Calculated properties

[r2SCAN ΔSCF on r2SCAN+rVV10 geometries] bare Rh(111) slab, surface Rh atom (bonded to 9 Rh, and to C of the adsorbate; 0.1 Å above the adsorbate-free surface's top heavy atom; one of 2 alike) beside reacted Cr(CO)6 (split into C4CrO4 (on Rh) and 2 × CO (on Rh)), adsorbed at a surface density of 1.01 × 10¹⁴ per cm² (remark: its lab check passed, but had no case like this; other products may be lower): Rh 3d5/2 binding energy (referenced to the Fermi level, calibrated to one measured line) = 306.83 eV, ΔEB(Rh 3d5/2) relative to the substrate line = -0.39 eV, initial-state contribution to the Rh 3d5/2 core-level shift relative to the substrate peak = -0.52 eV, ΔBE_final(Rh 3d5/2) vs. substrate peak = 0.13 eV